Calculations on cubic BaPt3O4 (Pm-3n, no. 223) with r2SCAN meta-GGA yield a shear modulus of 74 GPa and a Young's modulus of 196 GPa. With r2SCAN+U, we obtain for orthorhombic CuPtO2 (Pmmm, no. 47) a shear modulus of 29 GPa and a Young's modulus of 82 GPa. Calculations on Cs2CoO3 (Cmcm) with r2SCAN+U yield a shear modulus of 14 GPa and a Young's modulus of 36 GPa. Calculations on cubic Nb6AuIn (F4_132, no. 210) with r2SCAN meta-GGA yield a shear modulus of 54 GPa and a Young's modulus of 147 GPa. With r2SCAN meta-GGA, we obtain for monoclinic Zn8Si18O41(BO3)2 (C2, no. 5) a shear modulus of 31 GPa and a Young's modulus of 72 GPa. Calculations on monoclinic Na2InAlGe4 (Cc, no. 9) with r2SCAN+rVV10 yield a shear modulus of 33 GPa and a Young's modulus of 81 GPa. With r2SCAN+rVV10, we obtain for orthorhombic CsRbInSb2 (Cmcm, no. 63) a shear modulus of 10 GPa and a Young's modulus of 24 GPa. With r2SCAN meta-GGA, we obtain for YSbO4 (P-1) a shear modulus of 68 GPa and a Young's modulus of 178 GPa.